Simulation summary

a-In–Ga–Zn–O with cation ratio In:Ga:Zn = 2:1:1, O atom (neighbours Ga at 1.86 Å (which has 4 O), Ga at 1.94 Å (5 O), Ga at 2.13 Å (5 O), Zn at 2.17 Å (5 O); 3.79 Å from the defect) at an O vacancy holding one H (charge +1; as H on metal; the missing O was bonded to 1 In, 1 Ga and 2 Zn; nearest metals In at 1.9 Å, Zn at 2.0 Å, Zn at 2.1 Å, Ga at 2.2 Å and Ga at 3.6 Å)
functional: HSE06 ΔSCF on r2SCAN geometries
remark: not checked against measurements; a learned potential made the glass; without the cell's charged background, about 0.2 eV higher per unit of positive charge
O 1s chemical shift in binding energy, referenced to the average of all O sites in the defect-free film: 0.30 eV

a-InGaZnO4 (cooling rate 3 K/ps), hydroxyl's O at interstitial H (charge -1; with two electrons trapped on metals)
functional: LAK ΔSCF on r2SCAN geometries
remark: a learned potential made the glass; without the cell's charged background, about 0.2 eV higher per unit of positive charge; some sites may ionize in a larger cell; some sites aren't minima in HSE06; most sites include a lasting rearrangement of the glass; most sites are probably less stable than at charge +1
O 1s core-level binding energy shift relative to the O average in the defect-free film, averaged over the 3 sites bonded to 1 In and 1 Zn: 0.31 eV
O 1s core-level binding energy shift relative to the O average in the defect-free film, averaged over the 3 sites bonded to 1 In and 2 Zn: 0.83 eV

amorphous Al2O3 between W(110) electrodes, O atom (bonded to 3 Al at 1.79 to 1.82 Å; 3.5 Å into the amorphous Al2O3 from the electrode's outer plane) in a stack
functional: LAK ΔSCF on r2SCAN geometries
remark: atoms' shifts narrowly missed their lab check; one small model of the interface; the stack has a lower, rebuilt form; the shift's zero is unsure by a few tenths of an eV
O 1s binding energy shift relative to the average in amorphous Al2O3 at 3 to 5.5 Å from the metal: -0.60 eV

hexagonal GaN, O(i), charge 0, atom: O with 1 N at 1.46 Å and 2 Ga at 1.81 to 1.95 Å, part of the defect
functional: PBEsol ΔSCF on r2SCAN geometries
remark: such values missed their lab check
O 1s BE shift referenced to the oxygen-on-nitrogen defect with charge +1: -0.62 eV

In2O3 with an amorphous structure, O atom (of a hydroxyl; neighbours In at 2.13 Å (which has 6 O), In at 2.29 Å (6 O), In at 2.36 Å (6 O); H at 0.997 Å; 1.0 Å from the defect) at interstitial H (charge -1; as a hydroxyl; nearest metals In at 2.6 Å, In at 2.7 Å, In at 2.8 Å, In at 2.9 Å and In at 2.9 Å)
functional: LAK ΔSCF on r2SCAN geometries
remark: a learned potential made the glass; it may ionize in a larger cell; metals trap two of the electrons, and in HSE06 such forms are almost never as stable as charge +1; includes a lasting rearrangement of the glass; without the cell's charged background, about 0.2 eV higher per unit of positive charge
O 1s chemical shift in binding energy, referenced to the average of all O sites in the defect-free film: 1.48 eV

amorphous In-Ga-Zn oxide (In:Ga:Zn = 1:1:4), O atom (of a hydroxyl; neighbours Zn at 2.05 Å (which has 4 O), Zn at 2.05 Å (4 O), Zn at 2.15 Å (4 O); H at 0.987 Å; 0.99 Å from the defect) at interstitial H (charge +1; as a hydroxyl; nearest metals Zn at 2.5 Å, Zn at 2.5 Å, Zn at 2.6 Å, Zn at 2.7 Å and Ga at 3.2 Å)
functional: r2SCAN ΔSCF
remark: a learned potential made the glass; without the cell's charged background, about 0.2 eV higher per unit of positive charge
O 1s chemical shift in binding energy, referenced to the average of all O sites in the defect-free film: 1.65 eV

a-In–Ga–Zn–O with cation ratio In:Ga:Zn = 4:2:3, O atom (neighbours Ga at 1.84 Å (which has 3 O), Zn at 1.90 Å (4 O), In at 2.08 Å (5 O); 2.02 Å from the defect) at an O vacancy holding one H (charge +1; as H on metal; the missing O was bonded to 2 In and 2 Ga; nearest metals Ga at 1.8 Å, Ga at 2.1 Å, In at 2.5 Å, In at 2.5 Å and Zn at 3.2 Å)
functional: r2SCAN ΔSCF
remark: not checked against measurements; a learned potential made the glass; without the cell's charged background, about 0.2 eV higher per unit of positive charge
O 1s chemical shift in binding energy, referenced to the average of all O sites in the defect-free film: 0.32 eV

anatase TiO2 (space group I41/amd, #141), nearest-neighbor H(i)–N(O) pair, charge 0, atom: O with 3 Ti at 1.89 to 2.01 Å, 3.0 Å from the defect
functional: r2SCAN ΔSCF
remark: such values missed their lab check
binding-energy shift of the O 1s photoemission peak from its position in the defect-free material: 0.10 eV
initial-state component of the oxygen 1s XPS chemical shift, referenced to the defect-free host: 0.08 eV
core-hole screening component of the oxygen 1s XPS chemical shift vs. the defect-free crystal: 0.02 eV